## rhombohedral InGaNSb in R3m, +2% biaxial (0001) strain at constant perpendicular cell length
r²SCAN+D3(BJ) results
remark: doubtful
mean carrier speed at the Fermi energy: 5.396 10⁵ m/s

## ZrCl in F-43m
PBE+D3(BJ) results
remark: doubtful
mean carrier speed at the Fermi energy: 3.435 10⁵ m/s

## trigonal InAlNSb in P3m1
r2SCAN meta-GGA results
remark: doubtful
mean carrier speed at the Fermi energy: 4.285 10⁵ m/s

## L12 Ag3Au in Pm-3m, on the lattice of Ag3In
DFT (PBEsol) results
remark: doubtful
mean carrier speed at the Fermi energy: 10.49 10⁵ m/s

## trigonal AuGaTe$_{2}$ in P3m1, ε$_{biax}$ = +2% in the (0001) plane
RPBE results
remark: doubtful
mean carrier speed at the Fermi energy: 3.487 10⁵ m/s

## Pb2Cd in I4/mmm, on the lattice of Pb2In
DFT (PBE) results
mean carrier speed at the Fermi energy: 10.58 10⁵ m/s

## Na3Sb in Pmm2
DFT (PBEsol) results
remark: doubtful
mean carrier speed at the Fermi energy: 6.715 10⁵ m/s

## PtTe2 in P-3m1, at 1.5 GPa
r²SCAN+rVV10 results
remark: doubtful
mean carrier speed at the Fermi energy: 5.766 10⁵ m/s